Calculated properties

Si(100)-(2×1), with one Br on each dimer atom, etch step (*Si)2(*SiBr)SiBr + Cl(g) → (*Si)2SiBrCl + *SiBr• (Cl• breaking the Si-Si dimer bond), 1.18 nm² cell; transition-state theory on RPBE//r2SCAN+rVV10 (remark: r2SCAN+rVV10 missed its lab check on barriers; a barrierless path may exist; semilocal DFT tends to lower or remove radicals' barriers); log10 of the rate constant (s⁻¹) from the adsorbed state at 25 °C: 0.7; log10 of the rate constant (s⁻¹) from the adsorbed state at 250 °C: 5.7; log10 of the rate constant (s⁻¹) from the adsorbed state at 600 °C: 8.4
Si(110) slab with the remaining surface sites capped by H atoms, reaction GeCl3* + H* → GeCl2* + HCl(g) (elimination from an adsorbed fragment; the group's Cl leaves with the other site's H, and its Ge atom bonds to that site) at two bonded surface atoms (Ge-GeCl3 and Ge-H), periodic cell with a 1.25 nm² cross section; transition-state theory on RPBE//r2SCAN+rVV10 (remark: not checked against measurements; the saddle may be that of another motion); base-10 logarithm of the rate constant in s⁻¹ for crossing the activation barrier at 400 °C: 3.3; base-10 logarithm of the rate constant in s⁻¹ for crossing the activation barrier at 600 °C: 5.9; base-10 logarithm of the rate constant in s⁻¹ for crossing the activation barrier at 800 °C: 7.5; base-10 logarithm of the rate constant in s⁻¹ for crossing the activation barrier at 1000 °C: 8.7
α-cristobalite SiO2(101) surface with a single-silanol density of 4.9 nm⁻², reaction Co(CO)3(NO) → Co(CO)2(NO)* + CO (neutral ligand's displacement), 1.63 nm² slab cell; transition-state theory on rev-vdW-DF2//r2SCAN+rVV10 (remark: not checked against measurements); log10 of the rate constant in s⁻¹ from the adsorbed state at 300 °C: 1.9; log10 of the rate constant in s⁻¹ from the adsorbed state at 400 °C: 3.7
β-Si3N4(0001) substrate with reactive-site densities of 6.0 NH2/nm² and 6.0 NH/nm², reaction N-H* + Fe(iPr-amd)2 → N-Fe(iPr-amd)* + HiPr-amd (first ligand exchange; iPr-amd = N,N'-diisopropylacetamidinato), 1.50 nm² slab cell; transition-state theory on r2SCAN+rVV10 (remark: this method missed its lab check on barriers; the products lie above the transition state); log10 of the rate constant in s⁻¹ from the adsorbed state at 100 °C: 6.3; log10 of the rate constant in s⁻¹ from the adsorbed state at 200 °C: 7.6; log10 of the rate constant in s⁻¹ from the adsorbed state at 300 °C: 8.5; log10 of the rate constant in s⁻¹ from the adsorbed state at 400 °C: 9.1
TiN(111) capped by a complete NH layer occupying the next N layer's sites, reaction N-H* + GaMe3 → N-GaMe2* + CH4 (first ligand exchange), 0.93 nm² slab cell; transition-state theory on r2SCAN+rVV10 (remark: this method missed its lab check on barriers); log10 of the rate constant in s⁻¹ from the adsorbed state at 100 °C: 0.7; log10 of the rate constant in s⁻¹ from the adsorbed state at 200 °C: 3.3; log10 of the rate constant in s⁻¹ from the adsorbed state at 300 °C: 4.9; log10 of the rate constant in s⁻¹ from the adsorbed state at 400 °C: 6.0
clean InN(11-20) surface, reaction N2H4(g) → N2H3* + H* (dissociative adsorption; N2H3 goes to the In atom and H to the N atom) at two bonded surface atoms (bare In and bare N), 1.40 nm² slab cell; transition-state theory on ωB97M-V//r2SCAN+rVV10 (remark: r2SCAN+rVV10 missed its lab check on barriers; a higher saddle may lie on the way; this method's largest rise lies between other states); log10 of the rate constant in s⁻¹ from the adsorbed state at 400 °C: 5.2; log10 of the rate constant in s⁻¹ from the adsorbed state at 550 °C: 6.7; log10 of the rate constant in s⁻¹ from the adsorbed state at 700 °C: 7.8
clean InAs(110), reaction N2H4 → NHNH2* + H* (dissociative adsorption), 1.57 nm² slab cell; transition-state theory on rev-vdW-DF2//r2SCAN+rVV10 (remark: r2SCAN+rVV10 missed its lab check on barriers); log10 of the rate constant in s⁻¹ from the adsorbed state at 400 °C: -0.5
stepped 4H-SiC(0001) surface with bilayer steps, H-terminated except at the reaction site, reaction CH3* + H* → CH2* + H2(g) (elimination from an adsorbed fragment; the group's H leaves with the other site's H) at two neighbouring atoms of a step's edge (C-CH3 and C-H), 2.62 nm² slab cell; transition-state theory on HSE06-D3(BJ)//r2SCAN+rVV10 (remark: not checked against measurements; a lower path may exist; the saddle may be that of another motion); log₁₀ of the first-order rate constant for barrier crossing at 1100 °C, in s⁻¹: 0.4; log₁₀ of the first-order rate constant for barrier crossing at 1350 °C, in s⁻¹: 2.8; log₁₀ of the first-order rate constant for barrier crossing at 1600 °C, in s⁻¹: 4.6
otherwise clean GaSb(110), reaction AsH2C(CH3)3(g) + CH3* → AsHC(CH3)3* + CH4(g) (exchange with a surface group; the molecule's H atom bonds to the surface group's C atom, and the rest of the molecule stays on the surface) at a surface Ga atom, a neighbouring Sb bears H, 1.58 nm² cell; transition-state theory on ωB97M-V//r2SCAN+rVV10 (remark: not checked against measurements); log10 of the rate constant in s⁻¹ from the adsorbed state at 400 °C: 1.5; log10 of the rate constant in s⁻¹ from the adsorbed state at 550 °C: 3.5; log10 of the rate constant in s⁻¹ from the adsorbed state at 700 °C: 4.9
clean silver (111) surface, reaction H2O → OH* + H* (dissociative adsorption), 1.15 nm² slab cell; transition-state theory on r2SCAN+rVV10 (remark: this method missed its lab check on barriers); log10 of the rate constant in s⁻¹ from the adsorbed state at 300 °C: -1.0; log10 of the rate constant in s⁻¹ from the adsorbed state at 400 °C: 0.9
bare (-111) surface of monoclinic ZrO2, reaction ZnEt* → Zn* + Et* (further dissociation; following ZnEt2 → ZnEt* + Et*; the grafted Zn is bonded to one O of the surface), 1.33 nm² slab cell; transition-state theory on r2SCAN+rVV10 (remark: not checked against measurements; the saddle may be that of another motion); log₁₀ of the first-order rate constant for barrier crossing at 100 °C, in s⁻¹: -16.8; log₁₀ of the first-order rate constant for barrier crossing at 200 °C, in s⁻¹: -10.7; log₁₀ of the first-order rate constant for barrier crossing at 300 °C, in s⁻¹: -6.8; log₁₀ of the first-order rate constant for barrier crossing at 400 °C, in s⁻¹: -4.0
(110) surface of germanium with every outermost atom terminated by a single hydrogen atom, etch step (*Ge)(*GeH)2GeF + HF(g) + H2O(g) → (*GeH)2GeF2 + *GeH + H2O(g) (HF breaking the Ge-Ge back bond, with H2O as the proton's relay), periodic slab with a lateral area of 1.36 nm²; transition-state theory on r2SCAN+rVV10 (remark: this method missed its lab check on barriers; a higher saddle may lie on the way; a lower path may exist); log10 of the rate constant in s⁻¹ for reaction from the adsorbed state at 25 °C: -19.1; log10 of the rate constant in s⁻¹ for reaction from the adsorbed state at 250 °C: -6.2; log10 of the rate constant in s⁻¹ for reaction from the adsorbed state at 600 °C: 0.6
chlorinated α-Al2O3(0001) (5.1 nm⁻² terminal Cl, 5.1 nm⁻² μ-OH), reaction O-H* + SiH(NMe2)3 → O-SiH(NMe2)2* + HNMe2 (first ligand exchange), 1.37 nm² slab cell; transition-state theory on r2SCAN+rVV10 (remark: this method missed its lab check on barriers); log10(k/s⁻¹) from an intermediate at 100 °C: -25.8; log10(k/s⁻¹) from an intermediate at 200 °C: -17.6; log10(k/s⁻¹) from an intermediate at 300 °C: -12.2; log10(k/s⁻¹) from an intermediate at 400 °C: -8.4